Q: What does r²SCAN give for KLiTiF6 in P312?
A: The field gradient Vzz (F) is 4.38 ×10²¹ V/m² and the field gradient's asymmetry (F) is 0.02.